Calculated properties

heavily W-doped In<sub>2</sub>O<sub>3</sub> (Ia-3) with 3.12% substitution on the In sublattice (9.5×10²⁰ cm⁻³), periodic array of neutral dopants, site beside 6 O, at the undoped r2SCAN lattice, site symmetry 2, no spin-orbit coupling by TASK on r2SCAN geometries (remark: not checked against measurements; another form is close in energy, and other methods may prefer it) => mean energy of the lowest majority-spin W d level in the conduction band (above the valence band edge) 2.95 eV, bottom of the lowest majority-spin W d level in the conduction band (above the valence band edge) 2.88 eV, top of the lowest majority-spin W d level in the conduction band (above the valence band edge) 3.01 eV, filling of the lowest majority-spin W d level in the conduction band 100 %, share on W of the lowest majority-spin W d level in the conduction band 72 %